Computed values

crystal & symmetry & system & theory & remark & result \\
\hline
LaRu$_2$GeSi & I4mm & in the unit cell of LaCo$_2$GeSi & r2SCAN & - & phonon contribution to the basal-plane electrical resistivity at room temperature 24.67 μΩ-cm; phonon-limited resistivity along the c axis at room temperature 13.16 μΩ-cm; λ 0.324; mean free path of electrons at room temperature 7.732 nm \\
ScInN2 & P3m1 & -4.5% uniaxial strain along [1-100] & r2SCANh & - & calculated E$_g$^dir 2.253 eV \\
FrCsAgInCl$_6$ & F-43m & - & r2SCAN+D3(BJ) & - & calculated band gap 1.6 eV \\
AlScZr2 & P4mm & - & PBEsol & - & direction-averaged ρλ 11.62 10⁻¹⁶ Ω m²; in-plane ρλ product 9.286 10⁻¹⁶ Ω m²; ρ$_{0λ}$ along c 23.43 10⁻¹⁶ Ω m²; ν (Hill average) 0.320; longitudinal acoustic velocity (polycrystalline average) 5.212 km s⁻¹; polycrystalline shear wave velocity 2.684 km s⁻¹ \\
MoTa$_2$VC$_2$ & Pm & - & HSE06 & doubtful: it includes the strain energy of another functional's geometry & ΔE$_f$ -0.6 eV per atom \\
MnFe3Ag2Al6 & I4mm & - & PET-OMat-S (machine-learned potential) & - & ΔE$_f$ -0.2 eV per atom \\
Ba$_4$Ir$_2$Pt$_2$C$_3$N & Fmmm & - & PET-OMat-S (machine-learned potential) & - & average volume per atom 22 Å3/atom \\
Sc$_2$MnOs$_2$Sn & P-3m1 & - & PBEsol+SOC & - & net magnetic moment μ 0.5 μB per atom \\